DFT results

Within optB88-vdW, a rhombohedral Sr2P(11-20) slab (space group R-3m) (8.8 Å thick film) is found to have a D(E) averaged from about 0.2 eV below to about 0.2 eV above EF of 0.300 states/eV per atom.
Within r2SCAN+rVV10+SOC, an orthorhombic YGeBi(001) slab (space group Cmcm) (12.4 Å thick film) is found to have a D(E) averaged from about 0.2 eV below to about 0.2 eV above EF of 0.434 states/eV per atom.
The (110) surface of HfTaW2Si2 (space group Fmm2) (8.7 Å film) was studied in HISS, where its D(E) averaged from about 0.2 eV below to about 0.2 eV above EF equals 0.507 states/eV per atom.
A (100) surface slab of BaZn2Sb2 (approximately 13 Å thick, indexed in the ordered unit cell, with Hg on the outermost Zn sites) was studied in DFT-PBEsol, where its D(E) averaged from about 0.2 eV below to about 0.2 eV above EF equals 0.433 states/eV per atom.
Within vdW-DF2, an orthorhombic ScTi2N2(010) slab (space group Immm) (10.3 Å thick film) is found to have a D(E) averaged from about 0.2 eV below to about 0.2 eV above EF of 0.738 states/eV per atom.
tetragonal VNi2Zn (space group P4/mmm) was studied in DFT-HSE06, where its D(E) averaged from about 0.2 eV below to about 0.2 eV above EF equals 0.379 states/eV per atom and its mean Fermi velocity ⟨vF⟩ equals 5.310 10⁵ m/s.
Within DFT-HSE06, monoclinic Ta4W3 (space group Cm) is found to have a D(E) averaged from about 0.2 eV below to about 0.2 eV above EF of 0.626 states/eV per atom.
Within BEEF-vdW, a tetragonal Zr5TaZn4(110) slab (space group P4/mmm) (4.7 Å thick film) (remark: doubtful) is found to have a D(E) averaged from about 0.2 eV below to about 0.2 eV above EF of 1.301 states/eV per atom.
Within r2SCAN+rVV10, an orthorhombic PtAl3(010) slab (space group Pnma) (11.5 Å thick film) is found to have a D(E) averaged from about 0.2 eV below to about 0.2 eV above EF of 0.262 states/eV per atom.
a tetragonal CuIn5(100) slab (space group I4/mcm) (7.0 Å thick film) was studied in DFT-r2SCAN, where its D(E) averaged from about 0.2 eV below to about 0.2 eV above EF equals 0.510 states/eV per atom.
Within SG4, a monoclinic Sr3Cu4Al2(110) slab (space group C2/m) (16.0 Å thick film) is found to have a D(E) averaged from about 0.2 eV below to about 0.2 eV above EF of 0.647 states/eV per atom.
The (11-20) surface of Ti2NSb (space group P63/mmc) (8.0 Å film) was studied in r2SCAN+SOC, where its D(E) averaged from about 0.2 eV below to about 0.2 eV above EF equals 0.610 states/eV per atom.
Within DFT-r2SCAN, a hexagonal Sc3Cu3SiGe2(10-10) slab (space group P-62m) (16.7 Å thick film) is found to have a D(E) averaged from about 0.2 eV below to about 0.2 eV above EF of 0.247 states/eV per atom.
Within r2SCAN+SOC, CsCl-type thorium monoantimonide is found to have a D(E) averaged from about 0.2 eV below to about 0.2 eV above EF of 0.969 states/eV per atom and a mean Fermi velocity ⟨vF⟩ of 3.923 10⁵ m/s.
The (001) surface of Ta2PtPd4 (space group C2/m) (12.6 Å film) was studied in DFT (LDA), where its D(E) averaged from about 0.2 eV below to about 0.2 eV above EF equals 0.568 states/eV per atom.
Within HSE03, the (010) surface of Ni3Te2Se4 (space group C2/m) (3.7 Å film) is found to have a D(E) averaged from about 0.2 eV below to about 0.2 eV above EF of 0.538 states/eV per atom.
Within DFT-HSE06, a tetragonal UAsS(100) slab (space group P4/nmm) (3.8 Å thick film) is found to have a D(E) averaged from about 0.2 eV below to about 0.2 eV above EF of 0.223 states/eV per atom, a spin polarization near the Fermi level of 32.30 % and a maximum site-projected spin moment of 1.808 Bohr magnetons.
The (010) surface of La3Rh4Ga2 (space group C2/m) (4.2 Å film) was studied in DFT-PBEsol, where its D(E) averaged from about 0.2 eV below to about 0.2 eV above EF equals 0.762 states/eV per atom.
a hexagonal Zr3Ir2PdAl3(10-10) slab (space group P-62m) (18.5 Å thick film) was studied in optB88-vdW, where its D(E) averaged from about 0.2 eV below to about 0.2 eV above EF equals 0.620 states/eV per atom.
a monoclinic CrPtNi3(100) slab (space group C2/m) (12.7 Å thick film) was studied in WC, where its D(E) averaged from about 0.2 eV below to about 0.2 eV above EF equals 1.586 states/eV per atom.
rhombohedral V3Ru3Ga2 (space group R3m) was studied in vdW-DF3-opt2, where its D(E) averaged from about 0.2 eV below to about 0.2 eV above EF equals 0.663 states/eV per atom.
Within TM, a rock salt chromium nitride(001) slab (18.2 Å thick film) (remark: not the ground state) is found to have a D(E) averaged from about 0.2 eV below to about 0.2 eV above EF of 0.790 states/eV per atom, a spin polarization near the Fermi level of 75.68 % and a maximum site-projected spin moment of 2.668 Bohr magnetons.
Within DFT-PBEsol, rhombohedral CaCu2Al (space group R-3m) is found to have a D(E) averaged from about 0.2 eV below to about 0.2 eV above EF of 0.441 states/eV per atom, a mean Fermi velocity ⟨vF⟩ of 7.338 10⁵ m/s, a modulus of rigidity (Hill average) of 34.61 GPa, a Young's modulus (Voigt–Reuss–Hill average) of 87.32 GPa, a C11 of 164.5 GPa and a C12 of 52.99 GPa.
a tetragonal LaPtAuGa2(110) slab (space group P4/nmm) (4.4 Å thick film) was studied in WC, where its D(E) averaged from about 0.2 eV below to about 0.2 eV above EF equals 0.512 states/eV per atom.
Within HSE03, rhombohedral LaScP2 (space group R-3m) is found to have a D(E) averaged from about 0.2 eV below to about 0.2 eV above EF of 0.089 states/eV per atom.
Within DFT-PBEsol, a tetragonal WVO4(001) slab (space group P-421m) (11.1 Å thick film) (remark: doubtful: the cell isn't fully relaxed) is found to have a D(E) averaged from about 0.2 eV below to about 0.2 eV above EF of 0.430 states/eV per atom, a spin polarization near the Fermi level of 11.87 % and a maximum site-projected spin moment of 1.420 Bohr magnetons.
Within DFT-HSE06, the (100) surface of BaMg2Sn2 (space group P4/nmm) (9.7 Å film) is found to have a D(E) averaged from about 0.2 eV below to about 0.2 eV above EF of 0.242 states/eV per atom.
Within DFT-PBEsol, an orthorhombic Pd3CuZn(001) slab (space group Cmcm) (8.1 Å thick film) is found to have a D(E) averaged from about 0.2 eV below to about 0.2 eV above EF of 0.538 states/eV per atom.
Within r2SCAN+SOC, tetragonal Zr2AuAg (space group P4/mmm) is found to have a D(E) averaged from about 0.2 eV below to about 0.2 eV above EF of 1.097 states/eV per atom and a mean Fermi velocity ⟨vF⟩ of 4.437 10⁵ m/s.
Within optB86b-vdW, a (11-20)-oriented surface of rhombohedral titanium (Ti) (space group R-3m) (7.2 Å thick film) is found to have a D(E) averaged from about 0.2 eV below to about 0.2 eV above EF of 1.514 states/eV per atom.
The (10-10) surface of Pd6Sn2Si (space group P-62m) (18.0 Å film) was studied in DFT-HSE06, where its D(E) averaged from about 0.2 eV below to about 0.2 eV above EF equals 0.218 states/eV per atom.
Within rVV10, a (0001)-oriented surface of trigonal uranium sesquinitride (U2N3) (space group P-3m1) (5.7 Å thick film) is found to have a D(E) averaged from about 0.2 eV below to about 0.2 eV above EF of 1.103 states/eV per atom, a spin polarization near the Fermi level of 99.86 % and a maximum site-projected spin moment of 1.210 Bohr magnetons.